## Mg2SeTe in P3m1
r2SCAN results
E_f: -1.24 eV/atom

## CaZrGeO5 in P-1
PBEsol results
E_f: -2.80 eV/atom

## Ge2W in I4/mmm
rev-vdW-DF2 results
E_f: 0.16 eV/atom

## Y3ZnAlIn in I4/mmm
LDA results
remark: doubtful: it includes the strain energy of another functional's geometry
E_f: -0.45 eV/atom

## Ca2CdZnSe2S2 in C2
PET-MAD-S 1.6 (machine-learned potential) results
E_f: -1.43 eV/atom

## HfTiGa2Sb2 in Imma
LDA results
remark: doubtful: it includes the strain energy of another functional's geometry
E_f: -0.37 eV/atom

## HfZrPtTe6 in Cm
LDA results
remark: doubtful: it includes the strain energy of another functional's geometry
E_f: -0.62 eV/atom

## Sr2AlNbO6 in I4/m
HSE06 results
remark: doubtful
E_f: -3.10 eV/atom